Simulation summary

r2SCAN shifted to the HSE06 gap with spin–orbit coupling gives Tl2PbMo2O8 [R-3m] a refractive index perpendicular to the c axis at 589 nm of 2.26 and an index of refraction along c at a wavelength of 589 nm of 2.23.